DFT results

Q: What does rev-vdW-DF2 give for a 3-atom Mg cluster on bare Si(100), with buckled dimers (p(2×2)) (lowest form found, unreacted with the surface) (remark: the same calculation in r2SCAN+rVV10 missed its lab check; a cluster fell apart in this method; the heaped form may be barely stable, or a saddle)?
A: The energy per atom relative to the bulk metal is -0.24 eV and the binding energy per atom against free atoms (positive if bound) is 1.61 eV.